Computed values

r²SCAN gives rhodium interstitial in amorphous Ru₇₀Ta₃₀ (largest interstitial voids as initial sites, relaxed, arithmetic mean over sites) (remark: not checked against measurements; a learned potential made the glass; other atoms move most in some hops) a solution energy at the easiest hop's saddle (against bulk Rh) of 1.53 eV.